Simulation summary

| Formula | Symmetry | System | Theory | Remark | Result | measured |
|---|---|---|---|---|---|---|
| L12 TiPt3 | Pm-3m | Sc substituting for Pt, 16.7% Sc | r²SCAN+rVV10 | - | average DOS within approximately ±0.4 eV of the Fermi level 0.816 states/eV per atom | - |
| Mg$_{8}$Pd$_{2}$Sn$_{3}$ | Cmmm | neutral missing Mg atom (VMg) (9-fold site), 26-site supercell, all Δμ = 0 relative to the elemental phases | TM | doubtful: it includes the strain energy of another functional's geometry | E$_{f}$ 0.95 eV | - |
| Ag$_{2}$Al$_{3}$Co$_{3}$ | C2 | neutral antisite Al on the Ag sublattice (AlAg) (next to 2 Ag, 6 Al and 4 Co), 32-site supercell, all Δμ = 0 relative to the elemental phases | AM05 | doubtful: it includes the strain energy of another functional's geometry | E$_{f}$ -0.49 eV | - |
| CoMnS3 | P21/m | - | WC | - | magnetization M 0.47 μ_B/atom | - |
| Mg$_{4}$SeTe$_{7}$Zn$_{4}$ | Pmm2 | - | r²SCAN+D3(BJ)-ATM | - | electron effective mass 0.19 m_e | - |
| AsBiCu$_{6}$S$_{8}$ | F$\bar{4}$3m | - | hybrid DFT (HSE06) | doubtful: it includes the strain energy of another functional's geometry | ΔE$_{mix}$ vs. P$\bar{4}$3m Cu$_{3}$AsS$_{4}$ and P$\bar{4}$3m Cu$_{3}$BiS$_{4}$ 21.93 meV per atom | - |
| Zr3TiS8 | R-3m | sheet, 1 layer | HSE12s | - | VBM depth below vacuum 7.02 eV | - |
| Nb2Mo2S7Se | P3m1 | neutral S vacancy (site 7 of 7), 36-atom cell | r²SCAN+D3(BJ) | - | average DOS within approximately ±0.4 eV of the Fermi level 0.352 states/eV per atom | - |
| AlNbRhRu | - | slab cut parallel to the (110) plane, roughly 8 angstroms thick | hybrid DFT (HSE06) | - | E$_{vac}$ − E$_{F}$ 4.46 eV | - |
| AgCl (100) surface | P4$_{2}$/mnm | film thickness 10.6 Å | DFT (PBEsol) | - | VBM depth below vacuum 6.08 eV | AgCl (Fm-3m): ionisation energy 6 eV (photoemission threshold) |
| Pd$_{2}$Pt$_{2}$Sn (001) surface | C2/m | film thickness 13.3 Å | DFT (r2SCAN) | - | calculated bandgap 0.00 eV | - |
| WC-type SeZr | - | neutral interstitial H (H$_{\mathrm{i}}$), calculated in a cell of 54 atoms | DFT (r2SCAN) | - | displacement d$_{max}$ of the most displaced host atom 0.038 Å | - |